crystal, symmetry, case, theory, result
Ag5Sc2F12, No. 12, -, r²SCAN, splitting between the top valence band and the next same-spin band 0.00 eV
LaIrZn2, No. 63, recoil-free γ-ray resonance absorption by iridium-193, r²SCAN, Ir isomer shift δ (vs. Ir metal) 1.29 mm/s
RuRh4In5, P4/mmm, -, r²SCAN, number of electrons in occupied 5p states per In atom 2.0; band center ε_5p − EF of occupied In states -4.12 eV
PbCrF4, No. 140, -, r2SCAN+U, saturation magnetisation μ_0M_s 0.51 T
NdC6N9, No. 63, -, r2SCAN shifted to the HSE06 gap, real part of the refractive index for E ∥ a at 589 nm 2.22; index of refraction along b at a wavelength of 589 nm 1.59; real part of the refractive index for E ∥ c at 589 nm 1.63
Pd3Pt4Sn, Pmma, -, r²SCAN, lightness (L*) 84; CIE a* 0.00; CIE 1976 b* coordinate 6; C* value in CIELAB color space 6
Ni4AlSi, No. 26, -, r²SCAN, first-neighbor distance r(Ni–Si) 2.29 Å; first-neighbor distance r(Ni–Al) 2.39 Å
BaAu2Al2, No. 15, -, r²SCAN, lightness (L*) 77; CIE a* 0.00; CIE 1976 b* coordinate 4; C* value in CIELAB color space 4